Calculated properties

1. ordered Mg0.25Cd0.5Zn0.25Se(11-20) surface (space group P3m1, No. 156), 10.5 Å thick film: HSE06 hybrid DFT calculated band gap 2.64 eV
2. TaNbGe (space group Pnma), (001) surface, 12.7 Å film: HSE03 calculated band gap 0.00 eV
3. tantalum dihydride, thin film exposing the (111) face, approximately 10 Å thick: DFT (PBEsol) calculated band gap 0.00 eV
4. CoPtNi2Si5 (space group P3m1), (11-20) surface, 7.5 Å film: HSE06 hybrid DFT calculated band gap 0.00 eV